Calculated properties

Within r2SCAN + Landauer transport, Ti replacing Al at the Σ = 11 (113)[1$\bar{1}$0] symmetrical tilt grain boundary in Cu3Au-type Al$_3$Sc (1.81 solutes per nm² of boundary) (remark: this method missed its lab check on pure metals' clean boundaries; the functionals differ widely on the added resistance; what a magnetic solute adds depends strongly on the functional; the functionals differ on the solute's moment; may not be converged) is found to have a ΔRA relative to the clean boundary of -0.22 fΩ m², a resistance–area product (RA) of 1.52 fΩ m², an electron reflection coefficient R (mean) of 46.5 % and a Landauer–Büttiker conductance per unit area of 0.3064 ×10¹⁵ S/m².
Within r2SCAN, Cu hopping between interstitial positions in TaN [P$\bar{6}$2m] is found to have a Q$_B$(Cu, TS) from Bader charge analysis of -0.06 e, a Cu magnetic moment at the saddle point of 0 μB, a relaxation volume at the saddle point of 15.0 Å³, a closest Cu-N contact in the saddle-point configuration of 1.78 Å and a closest Cu-Ta contact in the saddle-point configuration of 2.12 Å.
The reaction N-H* + ZnEt2 → N-ZnEt* + C2H6 (first ligand exchange) on aminated monoclinic HfO2(001), with 3.8 bridging NH2 and 3.8 bridging OH per nm² (1.06 nm² cell) was studied in r2SCAN+rVV10 (remark: charges from the smooth valence density), where its AIM charge of the reacting N atom in the transition structure equals -1.47 e, its AIM charge of the reacting H atom in the transition structure equals 0.30 e, its AIM charge of the reacting Zn atom in the transition structure equals 0.94 e and its AIM charge of the reacting C atom in the transition structure equals -0.26 e.
Within HSE06, Bi replacing In in bixbyite In$_2$O$_3$ (charge +1, spin 1/2, on the In site with 6 O at a mean 2.19 Å, about C2 symmetry, nucleus: O with 1 Bi at 2.17 Å and 3 In at 2.21 to 2.26 Å, 2.17 Å from the atom with the most spin, mean of 2 alike) is found to have a p-projected spin magnetization within the atom's PAW sphere of 0.118 electrons.
Within r2SCAN-D4/SMD//B3LYP-D4 with no outer waters and a literature proton hydration energy, [Ru(C$_6$H$_5$O$_7$)(H$_2$O)$_3$](aq) + e⁻ ⇌ [Ru(C$_6$H$_5$O$_7$)(H$_2$O)$_3$]⁻(aq) (ligand, in any protonation state: citrate) (remark: the same calculation in ωB97M-V/SMD missed its lab check; the method's mean absolute error on like measurements is 0.26 V) is found to have an E° vs SHE of -0.65 V.
Within r2SCAN+rVV10, the etch step *GaCl2 + Cl2(g) → *GaCl2-Cl + Cl (on 1 P), where Cl is shared with Ga (Cl2 splitting its Cl-Cl bond; once the site has reacted with 2 Cl2) on bare GaP(110) (1.25 nm² cell) (remark: its k-points omit Γ, so the gap may be too wide) is found to have an energy of the highest occupied state of the initial slab, referenced to vacuum of -6.40 eV and a slab LUMO energy vs. vacuum before the reaction step of -4.57 eV.
Within PBEsol, wurtzite Al0.67Sc0.33N with Y on 16.7% of the cation sites ((0001) film at +2% biaxial strain, one quasi-random Al24Sc16Y8N48 cell, lowest unconstrained path found for polarization reversal in 48 formula units) (remark: not checked against measurements) is found to have a ferroelectric switching barrier of 24.9 meV per formula unit.
Within r2SCAN, the recoil ejection of H from the surface of Ge(100)-2×1 fully covered by H-Ge-Ge-H dimers (outermost H atom held by 1 H-Ge bond to the surface, recoil direction 25° from the outward normal with random open azimuth, 1.28 nm² cell, 0 K) is found to have a pre-recoil H–Ge bond distance between the kicked species and the surface of 1.55 Å and an initial Bader charge of the H recoil atom of -0.28 e.